Calculated properties

We ran DD-PBE0 on HSE06 geometries on a cobalt-on-gallium substitution in wurtzite GaN (charge 0, spin 2, about Cs symmetry, nucleus: Ga with 4 N at 1.94 to 1.96 Å, 3.16 Å from the atom with the most spin) and found that its ⁶⁹Ga quadrupolar coupling constant C_Q is 5.82 MHz and its Voronoi spin population of the atom is 0.010 electrons.

When Al on Ga's site next to interstitial O in β-Ga2O3 (C2/m) (charge -1, spin 1/2, on the Ga site with 6 O at a mean 2.00 Å, about C1 symmetry, nucleus: Ga with 5 O at 1.87 to 2.00 Å, 2.0 Å from the atom with the most spin) is calculated with DD-PBE0 on HSE06 geometries (remark: this charge is never the stable one), the ⁶⁹Ga quadrupolar coupling constant C_Q is -17.7 MHz and the Voronoi spin population of the atom is -0.009 electrons.

We ran r²SCAN on HSE06 geometries on a magnesium-on-zinc substitution neighboring a native oxygen interstitial in Ga1 In1 O4 Zn1 (P2/m, monoclinic) (Ga and Zn ordered in rows, charge +1, spin 1/2, about Cs symmetry, nucleus: Ga with 5 O at 1.86 to 2.21 Å, 3.57 Å from the atom with the most spin, mean of 2 alike) and found that its ⁶⁹Ga quadrupolar coupling constant C_Q is 15.2 MHz and its Voronoi spin population of the atom is -0.001 electrons.

We ran DD-PBE0 on HSE06 geometries on a gallium-on-silicon substitution in low quartz (SiO2) (charge +1, spin 1, about C1 symmetry, nucleus: Ga with 4 O at 1.74 to 1.93 Å, part of the defect, 1.89 Å from the atom with the most spin) (remark: HSE06, which gave the structure, may spread the hole too far) and found that its ⁶⁹Ga quadrupolar coupling constant C_Q is -62.3 MHz and its Voronoi spin population of the atom is -0.012 electrons.